* MgNbN2 (I41/amd): r²SCAN net spin moment 0.00 μB per atom
* GaP grown in a hydrogen ambient (10^−1.5 bar, 1000 °C, anion share 0.8) with Mg at a doping level of 10^19.2 cm⁻³ and given a post-growth anneal at 375 °C: VASP (PBEsol) log10 hole carrier concentration (cm-3) 19.20, acceptor ionisation energy 0.0392 eV, solute supersaturation Δμ -0.0871 eV
* GaAs: GaAs with 1 B and 2 H added, and 1 Ga removed, in charge state −2, structure 3e314a: our DFT code (PBEsol) energy change from the start -0.26 eV
* Y<sub>3</sub>AlO<sub>6</sub> (Cmc2<sub>1</sub>, No. 36): r²SCAN net spin moment 0.00 μB per atom
* ordered Cs<sub>0.5</sub>Li<sub>1.5</sub>Pt<sub>3</sub> (P-62m, No. 189): r²SCAN ΔE<sub>f</sub> -0.53 eV atom⁻¹
* Rh3Pt/Rh(111) at +1% strain: VASP (RPBE) d-band centre (ε<sub>d</sub>) -1.72 eV, lowest ΔE for place exchange with the second layer 0.37 eV, deviation of OH above the scaling line 0.02 eV, oxygen reduction overpotential 1.13 V
* BiBO<sub>3</sub> (Pna2<sub>1</sub>, No. 33): r²SCAN calculated density 7.15 g/cm3, formation energy with respect to competing phases 40 meV/atom, atomisation energy per atom 5.34 eV atom⁻¹
* Hf<sub>8</sub>P<sub>9</sub>Se<sub>7</sub> (P4mm, No. 99): r²SCAN+rVV10 net spin moment 0.00 μB per atom
* Zr2CuSb3 (P-4m2): r²SCAN ΔE<sub>f</sub> -0.53 eV atom⁻¹
* LuTaO4 (I41/a), (112) surface, against: SiC: r²SCAN semilocal IP 7.95 eV, semi-local DFT electron affinity (EA) 3.08 eV
* TiOBr2 (C2/m): r²SCAN r2SCAN electronic dielectric constant 5.32
* GeHMe2(NEt2), 120 °C: B3LYP-D3(BJ) saddle energies with OrbMol vibrations in transition-state theory log₁₀(selectivity for oxide) 12.8
* CdTe: CdTe with 1 In and 1 P added, and 1 Cd and 2 Te removed, in charge state −2, structure f2f9c9: our DFT code (PBEsol) energy change from the start -0.34 eV
* YCoGaGe2 (I4mm): r²SCAN calculated density 6.95 g/cm3, formation energy with respect to competing phases 43 meV/atom, atomisation energy per atom 4.38 eV atom⁻¹, N(E<sub>F</sub>) 0.29 per eV per atom
* niobium-doped WSe<sub>2</sub> with a dopant concentration of 10^20.65 cm⁻³, grown at 1100 °C and anion share 0.6: VASP (PBEsol with hybrid band edges) (remark: in holes, at the solubility limit) log10 of the doping limit in cm⁻³ 20.86
* Na2PdCl6 (P-31m): vdW-DF-cx volume 26.6 Å3/atom
* Ni<sub>3</sub>SnTe<sub>2</sub> (P6<sub>3</sub>/mmc, No. 194): r²SCAN ΔE<sub>f</sub> -0.20 eV atom⁻¹
* Tl<sub>2</sub>Cd<sub>2</sub>O<sub>3</sub> (P2<sub>1</sub>/c, No. 14): r²SCAN+rVV10 net spin moment 0.00 μB per atom
* Ag<sub>2</sub>ZnCl<sub>4</sub> (Fd-3m, No. 227): r²SCAN+rVV10 calculated density 4.46 g/cm3, formation energy with respect to competing phases 14 meV/atom, atomisation energy per atom 2.88 eV atom⁻¹
* PbMgGe<sub>2</sub>Cl<sub>14</sub> (P-3, No. 147): vdW-DF-cx volume 30.6 Å3/atom
* Hf<sub>8</sub>Ge<sub>13</sub>Te<sub>3</sub> (P-1, No. 2): r²SCAN net spin moment 0.00 μB per atom
* TbNi4In(1 0 0) surface (F-43m, cubic): BEEF-vdW, on RPBE's structures ΔE<sub>ads</sub> of O* (DFT, BEEF-vdW) -0.74 eV
* As-doped (10^17 cm⁻³) ZnSe alloyed with 40% ZnTe and grown at 800 °C with an anion share of 0: VASP (PBEsol with hybrid band edges) (remark: in holes, at the solubility limit) log10 of the doping limit in cm⁻³ 14.11
* PbSnTe<sub>2</sub> (P4/nmm, No. 129): r²SCAN+rVV10 volume 33.0 Å3/atom
* ordered CsTe<sub>0.5</sub>Se<sub>1.5</sub> (Pnma, No. 62): r²SCAN+rVV10 ΔE<sub>f</sub> -0.82 eV atom⁻¹
* TlCoS2 (R-3m), (0001) surface, no spin: r²SCAN+rVV10 E<sub>surf</sub> 0.33 J/m2
* cubic Hf<sub>3</sub>N<sub>4</sub>(100) slab (I-43d, No. 220): r²SCAN (remark: may be polar) E<sub>surf</sub> 2.14 J/m2
* cubic (3C) carbon 10 microns thick at a doping level of 1 x 10^16 cm^-3: VASP (mBJ) electrical breakdown voltage 1560 V, E<sub>crit</sub> 3.12 MV/cm, field at which the electron impact ionization coefficient reaches 10⁴ cm⁻¹ 5.38 MV/cm
* MoSe<sub>2</sub> grown in a hydrogen ambient (10^−4 bar, 1100 °C, anion share 0.72) with Nb at a doping level of 10^20.7 cm⁻³ and given a post-growth anneal at 675 °C: our DFT code (r²SCAN) (remark: in holes, at the solubility limit) log10 of the doping limit in cm⁻³ 21.01
* Si with 2 O and 1 S added and 1 host atom(s) removed (charge state +2, configuration 892112): our DFT code (PBEsol) energy change from the start -0.74 eV
* Pd(100)|MgO|NiO|MgO at −0.68% strain: PBE+U work function (WF) 3.50 eV, E<sub>ordering</sub> 108 meV, film stress -26.5 N/m, work of separation 0.686 J/m2
* KPd2Ag (R-3m), (0001) surface: r²SCAN E<sub>vac</sub> − E<sub>F</sub> 2.55 eV